DFT results

HCN/TaSi₂(101̄2) (Si-terminated) by RPBE//rev-vdW-DF2 (remark: the same calculation in rev-vdW-DF2 missed its lab check) → surface binding energy of the adsorbate, Eb (negative if bound) -1.25 eV, formation energy taking CH₄(g), NH₃(g) and H₂(g) as reference states 1.95 eV
bare Ru(0001) slab, reaction HfCp(NMe2)3 → C11H22HfN3* + H* (by C-H scission; HfCp(NMe2)3 = (cyclopentadienyl)tris(dimethylamido)hafnium) at a full inhibitor layer of diethyl sulfide (bound by Et2S → C2H5S* + C2H5*; 2.5 per nm²), 1.57 nm² periodic slab model by rev-vdW-DF2//r2SCAN+rVV10 (remark: not checked against measurements; the inhibitors move aside, over an unknown barrier) → ΔE_rxn (separated reactants → adsorbed products) 0.36 eV
InGaZnO₄ (amorphous), O atom (bonded to 1 In and 2 Ga; 3.80 Å from the defect) at interstitial H (charge +1; as a hydroxyl; nearest metals In at 2.4 Å, Zn at 2.5 Å, Zn at 2.6 Å, In at 2.6 Å and Ga at 2.7 Å) by HSE06 on r2SCAN geometries (remark: such values missed their lab check; a learned potential made the glass; the sign means little, as η is near 1) → ¹⁷O quadrupolar coupling constant C_Q -3.01 MHz
the gas-phase reaction InH3 + NH3 → InH2(NH2) + H2 by transition-state theory on PBE0-D3(BJ) (remark: not checked against measurements; the barrier from the reactants' complex may be much higher) → log10 of the pseudo-first-order rate coefficient (s⁻¹) at 200 °C under 100 Pa of the co-reactant -4.0, log10 of the pseudo-first-order rate coefficient (s⁻¹) at 300 °C under 100 Pa of the co-reactant -2.6, log10 of the pseudo-first-order rate coefficient (s⁻¹) at 400 °C under 100 Pa of the co-reactant -1.7
Cl-loss channel forming TaCl₄(NH₃)⁻ in DEA to gaseous TaCl₅(NH₃) by ωB97M-V//ωB97X-D3(BJ) (remark: not checked against measurements) → thermochemical threshold Eth(0 K) 1.99 eV
the gas-phase dissociation Si(NMe2)(OMe)2⁺ → Si(OMe)2 + NMe2⁺ by ωB97M-V//ωB97X-D3(BJ) (remark: not checked against measurements; a ground state's spin is unsure; the ion is taken intact, though it has a lower isomer) → ΔE of dissociation at 0 K 5.07 eV
nitrogen vacancy near the interface of silicon (111) with Si₃N₄, layer: amorphous Si₃N₄, distance from interface 2: 1.2 Å, bonded atoms: 3 Si by HISS (remark: one site in one model; the same calculation in HSE06 missed its lab check) → trap energy ET − EV for the +1/0 transition, referenced to the Si valence band 0.74 eV, trap energy ET − EV for the 0/-1 transition, referenced to the Si valence band 1.30 eV
isolated system of one neutral neon atom and one neutral manganese atom, lowest electronic state found, relative to the separated-atom limit by scalar-relativistic ωB97M-V (remark: not checked against measurements) → interaction potential at an internuclear distance of 1.5 Å 5.437 eV, interaction potential at an internuclear distance of 1.6 Å 3.648 eV, interaction potential at an internuclear distance of 1.8 Å 1.804 eV, interaction potential at an internuclear distance of 2 Å 1.004 eV, interaction potential at an internuclear distance of 2.2 Å 0.598 eV, interaction potential at an internuclear distance of 2.4 Å 0.359 eV
amorphous Si3N4 with 4.3 NH2 and 4.3 NH per nm², HfCl4 adsorbed on a full inhibitor layer of CF3COOH (bound by CF3COOH + NH2* → C2O2F3* + NH3; 3.4 per nm²), 1.16 nm² cell by r2SCAN+rVV10 (remark: not checked against measurements; one patch of a glass that a learned potential made; the slab has a lower form) → energy change on adsorption of the intact molecule (negative if bound) -1.09 eV
isolated system of one neutral iodine atom and one neutral mercury atom, in the lowest electronic state located by scalar-relativistic r2SCAN → highest occupied molecular orbital energy at a separation of 2.6 Å -6.09 eV
OH-terminated amorphous HfO₂ (6.7 OH nm⁻²), tetrakis(ethylmethylamido)hafnium adsorbed on a full inhibitor layer of butylphosphonic acid (bound by BuPO3H2 + OH* → PC4H10O3* + H2O; 3.3 per nm²), 1.19 nm² periodic slab, gas held at 10 Pa by transition-state theory on rev-vdW-DF2//r2SCAN+rVV10 (remark: not checked against measurements; one patch of a glass that a learned potential made; with estimated vibrations) → log10 of the equilibrium fractional coverage of the molecular (non-dissociated) precursor state at 250 °C, ignoring its reactions -10.5
homogeneous gas reaction in which RhF₆ and Al(CH₃)₃ swap ligands to yield Rh(CH₃)F₅ and Al(CH₃)₂F by r2SCAN-D4//ωB97X-D3(BJ) (remark: not checked against measurements; a species has a lower, rearranged form; a species is a high-lying quartet, not what would really form) → heat of reaction ΔH at 298 K -228.8 kJ/mol
the reaction MoO2Cl2* → MoOCl2* + O* on Mo(110) precovered with 6.2 O per nm², 1.12 nm² cell by r2SCAN+rVV10//rev-vdW-DF2 (remark: the same calculation in rev-vdW-DF2 missed its lab check on clean surfaces' barriers; the layer rearranges into a higher form than its reference, and a lower one may exist; an adsorbed state may be short-lived; it may split as it lands) → forward barrier Ea,fwd, referenced to the adsorbed reactant 0.71 eV
hexagonal GeLiZn (P6̄m2, no. 187), crystal structure from r2SCAN by HSE06 + Boltzmann transport with a constant relaxation time (remark: the same calculation in r2SCAN missed its lab check on Hall coefficients for a constant mean free path; so anisotropic that a polycrystal's value can lie far from the mean) → low-field Hall coefficient R0 for H ∥ a at T = 295 K 7.27 ×10⁻¹⁰ m³/C, low-field ordinary Hall coeff. (295 K, B ∥ c, n-type negative) 4.09 ×10⁻¹⁰ m³/C, ordinary RH at 295 K (low-field limit, directional average, negative if electron-like) 6.21 ×10⁻¹⁰ m³/C
amorphous indium-zinc oxide (1:3 In:Zn), O atom (bonded to 1 In and 3 Zn; 3.23 Å from the defect) at an O vacancy (charge 0; the missing O was bonded to 1 In and 3 Zn; nearest metals Zn at 1.7 Å, In at 1.9 Å, Zn at 2.1 Å, Zn at 2.4 Å and Zn at 3.2 Å) by r²SCAN (remark: not checked against measurements; a learned potential made the glass; it may ionize in a larger cell; with the core hole its sign may differ) → O 1s BE shift (initial state only) vs. mean O BE of the defect-free film -0.05 eV, O 1s binding energy shift without final-state effects, relative to the same atom in the absence of the defect 0.17 eV
PF₂ adsorbate on the Ni/Si-terminated NiSi(111) facet by rev-vdW-DF2 → minimum bond length from adsorbed-species phosphorus to surface silicon 2.29 Å, F–P bond length in the adsorbate 1.60 Å
Al(NEt2)3 adsorbed on α-cristobalite SiO2(101) with 4.9 single silanols per nm², coverage 0.61 per nm², intact by r2SCAN+rVV10 (remark: at best metastable, as a reacted form is lower in r2SCAN+rVV10) → adsorbate charge state from Bader charge analysis (net charge, electron gain negative) 0.21 e, vacuum-level change caused by the adsorbate -0.43 eV
isolated system of one neutral silver atom and one neutral indium atom, lowest electronic state found, relative to the separated-atom limit by scalar-relativistic LDA (remark: not checked against measurements) → interaction potential at an internuclear distance of 2.4 Å -2.448 eV
gas-phase dissociative electron attachment e⁻ + Hf(NMe2)3(OH) → Hf(NMe2)2(OH)⁻ + NMe2 by r2SCAN-D4//ωB97X-D3(BJ) (remark: not checked against measurements) → thermochemical threshold Eth(0 K) 3.64 eV
4-formula-unit SrTiO₃ perovskite supercell with 1 C substituted for Ti, stress-free, space group P1, pseudocubic axes a ≤ b ≤ c, single domain at 0 K and fixed strain by r2SCAN+rVV10 with PBEsol's Born charges and ε∞ (remark: this method missed its lab check; the cell is polar, so this may be a frozen ferroelectric's response; omits the quantum motion that keeps real SrTiO3 non-polar) → dielectric constant along c between fields of ±1 MV/cm 64.9, induced polarization P_ind at E = 1 MV/cm (along c, stiffer polarity) 5.30 μC/cm2, electrostatic energy density stored under a c-axis field of 1 MV/cm in the stiffer sense 2.48 J/cm³, field-induced polarization at 1 MV/cm along c (softer field polarity) 6.02 μC/cm2, stored energy density at 1 MV/cm along c (softer field polarity) 2.90 J/cm³
monoclinic (P21/c) ZrO2, clamped to the polar phase's (011) plane at -1% biaxial strain, in its own lowest orientation by r2SCAN+rVV10 → theoretical density 5.673 g/cm3, effective polar phonon frequency ω_eff 315 cm^-1
bare Rh(111), N atom (in C6H14NSi; bonded to 2 C and Si) of reacted SiH3(NiPr2) (split into C6H14NSi (on Rh) and 3 × H (on Rh)), coverage 1.01 per nm² by r2SCAN ΔSCF on r2SCAN+rVV10 geometries (remark: not checked against measurements; other products may be lower) → shift in N 1s binding energy from that of N bonded to 2 C and Si in SiH₃(NiPr₂) vapor, after adding the surface's pre-adsorption work function -0.66 eV, initial-state part of the N 1s shift (relative to N bonded to 2 C and Si in gaseous SiH3(NiPr2), after adding the adsorbate-free surface's work function) 1.57 eV, final-state (screening) part of the N 1s shift (relative to N bonded to 2 C and Si in gaseous SiH3(NiPr2), after adding the adsorbate-free surface's work function) -2.23 eV
V_O with added F near the a-SiO₂/a-InGaZnO₄ interface, within non-crystalline InGaZnO₄, 1.2 Å from interface no. 2 by HISS (remark: one site in one model; includes a wider rearrangement of the stack; a lower structure may be missing; not checked against measurements) → detachment energy of fluorine as a free atom when the Fermi level lies at the valence band edge of amorphous InGaZnO₄ 2.68 eV, E_bind of F (isolated-atom reference, positive = stable against loss of the atom), EF at mid-gap of amorphous InGaZnO₄ 4.46 eV
NH₃ adsorption complex on an isolated two-dimensional WS₂ single layer, undissociated, 0.72 molecules/nm² by RPBE-D3//r2SCAN+rVV10 (remark: not checked against measurements) → adsorption energy, negative when adsorption is favourable -0.15 eV
cubic C (carbon) (Fd3̄m, no. 227), substitutional Pt, atoms exchanged with reservoirs of the pure elements by HSE (remark: a hybrid suits this metal reservoir poorly; not checked against measurements) → formation energy ΔEf with the Fermi level at the center of the bandgap 12.82 eV, ground-state defect charge for EF − EV = Eg/2 0.00 e, energy of formation for net charge +2 with the electron chemical potential at the VBM 9.17 eV, energy of formation for net charge +1 with the electron chemical potential at the VBM 10.39 eV, energy of formation for net charge 0 with the electron chemical potential at the VBM 12.82 eV, energy of formation for net charge -2 with the electron chemical potential at the VBM 21.84 eV
the gas-phase dissociation GaMe(NMe2) → GaMe + NMe2 by ωB97M-V//ωB97X-D3(BJ) (remark: not checked against measurements) → BDE at 0 K 1.46 eV
ionizing electron–molecule collision e + Cr(PF₃) → PF₃ + Cr⁺ + 2e in the gas phase by B2GP-PLYP-D3(BJ)//ωB97X-D3(BJ) (remark: not checked against measurements) → thermochemical threshold Eth(0 K) 6.84 eV
ionizing collision of an electron with a free WH₂Cl molecule producing WHCl + H⁺ + 2e by ωB97M-V//ωB97X-D3(BJ) (remark: not checked against measurements) → thermochemical threshold Eth(0 K) 16.44 eV
NiSi2 (Fm-3m), W on Ni's site by r²SCAN (remark: not checked against measurements) → trace of the relaxation volume tensor 8.9 Å^3, slope of the defect formation energy versus biaxial strain in the (001) plane (tensile positive) -55 meV/%, dE_f/dε (uniaxial stress ∥ [100], tensile ε > 0) -16 meV/%
CH₃CH₂CH₂/Al₃Ta(110) (Al-terminated) by rev-vdW-DF2 → sum of net atomic Bader charges over the adsorbate -0.74 e, adsorbate-induced work function change, one adsorbate per 1.4 nm² 0.14 eV, maximum harmonic vibrational wavenumber of the adsorbate 2992 cm^-1
amorphous Ga-Zn oxide (Ga:Zn = 1:5), Zn atom (bonded to 4 O; 3.46 Å from the defect) at interstitial H (charge -1; as H on metal; nearest metals Zn at 1.6 Å, Zn at 2.7 Å, Zn at 2.8 Å, Zn at 3.0 Å and Zn at 3.2 Å) by r²SCAN (remark: such values missed their lab check; a learned potential made the glass; usually not the lowest form at this charge; includes a lasting rearrangement of the glass; the sign means little, as η is near 1) → ⁶⁷Zn NMR quadrupolar coupling parameter C_Q 17.6 MHz, asymmetry parameter η of the electric field gradient tensor 0.94
alpha-aluminum(III) oxide, Mn replacing Al, q = -1, 5 unpaired spins by HSE06 (partly with r2SCAN force constants) + T-matrix (remark: not checked against measurements; the defect's scattering is probably a little low; a weak resonance can come from the cell's size; leaves out scattering by the defect's spin or reorientation) → ν_res for phonon scattering 5.2 THz